SnCoMn2(1 1 0) slab (space group F-43m), 6.3 Å film by r2SCAN meta-GGA -> density of states within about 0.2 eV of the Fermi energy 0.562 states/eV per atom, largest local magnetic moment (spin contribution) 3.889 μ_B
SrMg5Bi4 (space group P-3m1) by r2SCAN+D3(BJ) -> computed width of the largest electronic gap close to E_F 0.523 eV, computed E_LUMO − E_HOMO 0.523 eV
pentavanadium octasulfide (space group C2/m), Zr substitutional on vanadium (site 1 of 3), 1 in 10 by HSE06 hybrid DFT (remark: doubtful: the cell isn't fully relaxed) -> computed width of the largest electronic gap close to E_F 0.689 eV, computed E_LUMO − E_HOMO 0.689 eV, net μ_spin per cell 17 μ_B, largest local magnetic moment (spin contribution) 1.957 μ_B
Sc3Sb2Te(1 0 0) slab (space group C2/m), 14.5 Å film by PET-MAD-S 1.6 (machine-learned potential) -> specific surface energy 0.49 J/m²